{"compound": "Si: silicon with 3 Au added and 1 Si removed, in charge state −1, structure 34191d", "method": "PBEsol", "energy from the start [eV]": -0.60}
{"compound": "HfO2: polar orthorhombic HfO2 with 1 O and 2 Ti added, and 2 Hf removed, in charge state −2, structure 900ba2", "method": "PBEsol", "energy from the start [eV]": -0.36}